Computed values

formula, system, theory, remark, result
reaction Al(CH3CH(CH2)CH3)I2* → AlI2* + CH3CH(CH2)CH3* on Al-terminated θ-CuAl2(001), -, harmonic transition-state theory on r2SCAN+rVV10//rev-vdW-DF2, the same calculation in rev-vdW-DF2 missed its lab check on barriers, "log10 of the rate constant of the forward reaction in s⁻¹ at 200 °C 5.2; log10 of the rate constant of the forward reaction in s⁻¹ at 300 °C 6.4; log10 of the rate constant of the forward reaction in s⁻¹ at 400 °C 7.3; log10 of the reverse rate coefficient in s⁻¹ per surface site at 300 °C, for unit coverages of the reacting species 7.6; log10 of the reactive sticking coefficient at 300 °C 0.0"
breakup of an adsorbed B2 molecule into 2 surface-bound boron atoms on the Si-terminated (011) face of PtSi (unit cell edges b < a < c), -, harmonic transition-state theory on RPBE//rev-vdW-DF2, "the saddle has no imaginary mode on a rigid slab; the barrier may be too low, as DFT didn't follow the whole path", "log10 of the rate constant of the forward reaction in s⁻¹ at 200 °C -0.4; log10 of the rate constant of the forward reaction in s⁻¹ at 300 °C 1.9; log10 of the rate constant of the forward reaction in s⁻¹ at 400 °C 3.5; log10 of the reverse rate coefficient in s⁻¹ per surface site at 300 °C, for unit coverages of the reacting species 6.4"
the reaction SiH3OCH(CH2N(CH3)2)(CH3)* → SiH2OCH(CH2N(CH3)2)(CH3)* + H* on Si-terminated NiSi2(111), -, harmonic transition-state theory on RPBE//rev-vdW-DF2, "it probably has a faster way to split; the reactant is unbound in this method, so this means little", log10 of the rate constant of the forward reaction in s⁻¹ at 200 °C 3.2; log10 of the rate constant of the forward reaction in s⁻¹ at 300 °C 4.8; log10 of the rate constant of the forward reaction in s⁻¹ at 400 °C 5.9
reaction Ru(CH3NC(CH3)NCH2)(Me-amd)* → Ru(Me-amd)* + CH3NC(CH3)NCH2* on Ru(0001), "Me-amd: N,N'-dimethylacetamidinate", harmonic transition-state theory on rev-vdW-DF2, this method missed its lab check on barriers, "log10 of the rate constant of the forward reaction in s⁻¹ at 200 °C 5.3; log10 of the rate constant of the forward reaction in s⁻¹ at 300 °C 7.1; log10 of the rate constant of the forward reaction in s⁻¹ at 400 °C 8.4; log10 of the reverse rate coefficient in s⁻¹ per surface site at 300 °C, for unit coverages of the reacting species 6.3"
"SiH3CH3* → SiH2CH3* + H* on F-precovered, Si-terminated tetragonal MoSi2(112) (14.5 F/nm²)", cell cross-section 1.24 nm^2, harmonic transition-state theory on optB88-vdW//rev-vdW-DF2, "the same calculation in rev-vdW-DF2 missed its lab check on clean surfaces' barriers; the surface itself rearranges; the layer has a lower arrangement that the search missed; the layer rearranges into a higher form than its reference, and a lower one may exist; may include a further rebuilding of the surface", "log10 of the rate constant of the forward reaction in s⁻¹ at 200 °C 2.4; log10 of the rate constant of the forward reaction in s⁻¹ at 300 °C 3.9; log10 of the rate constant of the forward reaction in s⁻¹ at 400 °C 5.0; log10 of the reverse rate coefficient in s⁻¹ per surface site at 300 °C, for unit coverages of the reacting species 5.6"
MoF2* → MoF* + F* on Mo(110), -, harmonic transition-state theory on r2SCAN+rVV10//rev-vdW-DF2, the same calculation in rev-vdW-DF2 missed its lab check on barriers, "log10 of the rate constant of the forward reaction in s⁻¹ at 200 °C 3.9; log10 of the rate constant of the forward reaction in s⁻¹ at 300 °C 5.6; log10 of the rate constant of the forward reaction in s⁻¹ at 400 °C 6.8; log10 of the reverse rate coefficient in s⁻¹ per surface site at 300 °C, for unit coverages of the reacting species 6.8"
the reaction Ta(NH)Br* + H* → Ta(NH)* + HBr* on N-terminated ε-TaN(10-11), -, harmonic transition-state theory on optB88-vdW//rev-vdW-DF2, "the same calculation in rev-vdW-DF2 missed its lab check on barriers; only an estimate, as no saddle converged", "log10 of the forward rate coefficient in s⁻¹ per surface site at 200 °C, for unit coverages of the reactants -17.0; log10 of the forward rate coefficient in s⁻¹ per surface site at 300 °C, for unit coverages of the reactants -11.5; log10 of the forward rate coefficient in s⁻¹ per surface site at 400 °C, for unit coverages of the reactants -7.7"
elementary step CHCCHC* + * → CCHC* + CH* on Rh(111), -, harmonic transition-state theory on RPBE//rev-vdW-DF2, a much lower path may exist, "log10 of the rate constant of the forward reaction in s⁻¹ at 200 °C -0.3; log10 of the rate constant of the forward reaction in s⁻¹ at 300 °C 2.0; log10 of the rate constant of the forward reaction in s⁻¹ at 400 °C 3.6; log10 of the reverse rate coefficient in s⁻¹ per surface site at 300 °C, for unit coverages of the reacting species 2.3"
elementary step Rh(CH2CHCH2)(CO)* → Rh(CO)* + CH2CHCH2* on RhAl(110) with mixed Al/Rh termination, -, harmonic transition-state theory on RPBE//rev-vdW-DF2, "close to its periodic image, so may depend on the cell's size", "log10 of the rate constant of the forward reaction in s⁻¹ at 200 °C -0.7; log10 of the rate constant of the forward reaction in s⁻¹ at 300 °C 1.6; log10 of the rate constant of the forward reaction in s⁻¹ at 400 °C 3.2; log10 of the reverse rate coefficient in s⁻¹ per surface site at 300 °C, for unit coverages of the reacting species 5.8"
the reaction Mo((CH3)3CN)2(CH3NCH2)(N(CH3)2)* → Mo((CH3)3CN)2(N(CH3)2)* + CH3NCH2* on Mo/N-terminated β-Mo2N(001), -, harmonic transition-state theory on RPBE//rev-vdW-DF2, "the program warned about an electronic state; no saddle, and the path may rise further", "log10 of the rate constant of the forward reaction in s⁻¹ at 200 °C 13.0; log10 of the rate constant of the forward reaction in s⁻¹ at 300 °C 13.0; log10 of the rate constant of the forward reaction in s⁻¹ at 400 °C 13.0; log10 of the reverse rate coefficient in s⁻¹ per surface site at 300 °C, for unit coverages of the reacting species 1.5"
the reaction IrF2* + H* → IrF* + HF* on Al/Ir-terminated IrAl(110), -, harmonic transition-state theory on optB88-vdW//rev-vdW-DF2, "the same calculation in rev-vdW-DF2 missed its lab check on barriers; the surface itself rearranges; a lower path, on which other bonds change too, may exist; only an estimate, as no saddle converged; further bonds break past the saddle", "log10 of the forward rate coefficient in s⁻¹ per surface site at 200 °C, for unit coverages of the reactants -0.6; log10 of the forward rate coefficient in s⁻¹ per surface site at 300 °C, for unit coverages of the reactants 1.7; log10 of the forward rate coefficient in s⁻¹ per surface site at 400 °C, for unit coverages of the reactants 3.4; log10 of the reverse rate coefficient in s⁻¹ per surface site at 300 °C, for unit coverages of the reacting species 6.2"
reaction H2* → 2 H* on Si-terminated MnP-type RhSi(011) (axes b < a < c), -, harmonic transition-state theory on r2SCAN+rVV10//rev-vdW-DF2, the same calculation in rev-vdW-DF2 missed its lab check on barriers; DFT didn't follow the whole path, "log10 of the rate constant of the forward reaction in s⁻¹ at 200 °C 9.3; log10 of the rate constant of the forward reaction in s⁻¹ at 300 °C 9.4; log10 of the rate constant of the forward reaction in s⁻¹ at 400 °C 9.5; log10 of the reverse rate coefficient in s⁻¹ per surface site at 300 °C, for unit coverages of the reacting species 6.7; log10 of the reactive sticking coefficient at 300 °C -2.3"
"SiI* + * → I* + Si* on Cu(111), with * a surface site", -, harmonic transition-state theory on optB88-vdW//rev-vdW-DF2, the same calculation in rev-vdW-DF2 missed its lab check on barriers; the saddle is mainly another motion than the bond's breaking, "log10 of the rate constant of the forward reaction in s⁻¹ at 200 °C 10.4; log10 of the rate constant of the forward reaction in s⁻¹ at 300 °C 10.8; log10 of the rate constant of the forward reaction in s⁻¹ at 400 °C 11.0; log10 of the reverse rate coefficient in s⁻¹ per surface site at 300 °C, for unit coverages of the reacting species 8.2"
SiH2Cl* → SiHCl* + H* on Ni(111), -, harmonic transition-state theory on optB88-vdW//rev-vdW-DF2, the same calculation in rev-vdW-DF2 missed its lab check on barriers, "log10 of the rate constant of the forward reaction in s⁻¹ at 200 °C 11.9; log10 of the rate constant of the forward reaction in s⁻¹ at 300 °C 12.1; log10 of the rate constant of the forward reaction in s⁻¹ at 400 °C 12.3; log10 of the reverse rate coefficient in s⁻¹ per surface site at 300 °C, for unit coverages of the reacting species 10.8"
the reaction cyclo[CH2CH2CH2CH2CH2]* → cyclo[CH2CH2CH2CH2CH]* + H* on Ru/Si-terminated CsCl-type RuSi(110), -, harmonic transition-state theory on RPBE//rev-vdW-DF2, "the reactant is unbound in this method, so this means little", log10 of the rate constant of the forward reaction in s⁻¹ at 200 °C -0.1; log10 of the rate constant of the forward reaction in s⁻¹ at 300 °C 2.1; log10 of the rate constant of the forward reaction in s⁻¹ at 400 °C 3.7
"loss of one H atom from adsorbed CH3CH(CH3)OH to the surface, forming CH3CH(CH3)O* and H*, on Al-terminated Al3Ti(110)", -, harmonic transition-state theory on optB88-vdW//rev-vdW-DF2, the same calculation in rev-vdW-DF2 missed its lab check on barriers, "log10 of the rate constant of the forward reaction in s⁻¹ at 200 °C 8.4; log10 of the rate constant of the forward reaction in s⁻¹ at 300 °C 9.2; log10 of the rate constant of the forward reaction in s⁻¹ at 400 °C 9.7; log10 of the reverse rate coefficient in s⁻¹ per surface site at 300 °C, for unit coverages of the reacting species 0.6; log10 of the reactive sticking coefficient at 300 °C -0.3"